DFT results

SrCaPbMoO6 (space group Pc, no. 7); r2SCAN with the gap of HSE06, with independent particles; film k at 248 nm: 1.06; 248 nm refractive index (RI) of the film: 2.52
HgCdTe2 (space group R3m, no. 160); r2SCAN meta-GGA; lattice contribution to the thermal conductivity at room temperature, maximized over direction (Boltzmann equation, r2SCAN functional): 1.33 W/(m·K)
Y2O3 (yttrium oxide) (space group R-3c, no. 167); DD-r2SCANH with spin-orbit coupling; calculated energy gap: 7.18 eV; vs experimental value: Y2O3 (Ia-3): band gap 5.6 eV (approximate)
TaO (space group Pm-3m), (310) surface; r2SCAN meta-GGA; surface energy: 2.10 J m⁻²
Cu2Ta2Nb2O11 (space group C2/c, no. 15), temperature: 300; Boltzmann equation in r2SCAN+U; average κ_lat (r2SCAN+U, 300 K): 2.39 W/(m·K); lowest directional κ_L at room temperature (r2SCAN+U, phonon BTE): 1.92 W/(m·K); κ_L,max/κ_L,min at room temperature from the r²SCAN+U phonon BTE: 1.67; mean relative phonon linewidth at room temperature (r2SCAN+U): 3.2 %; coherence fraction κ_C/κ_L at room temperature (r2SCAN+U, BTE): 28.99 %
wurtzite beryllium telluride (space group P6_3mc, no. 186), (10-10) surface plane; r2SCAN+rVV10; valence band maximum below the vacuum level: 5.40 eV
BiMgZnSc3S8 (space group R3m, no. 160); HSE06 hybrid DFT; enthalpy of formation: -1.56 eV per atom
Hg2Ga4GeSiP8 (space group Pm), (012) surface; r2SCAN meta-GGA; surface energy: 0.65 J m⁻²